{"formula": "In₅Ga₂Sb₇", "sg": "I4̄m2", "xc": "hybrid DFT (HSE06)", "calculated minimum vertical band gap [eV]": 0.293}